DFT results

Formula	Theory	Shortest interatomic distance across the interface [Å]	Interface dipole Δ [eV]
Pd₂Si(0001) [P-62m] deposited on SrN₂O₆(111) [Pa-3]	r2SCAN+rVV10	2.31	-0.12
V₂AlC(10-10) [P6₃/mmc] deposited on CuScS₂(11-20) [P3m1]	r2SCAN+rVV10	2.30	0.22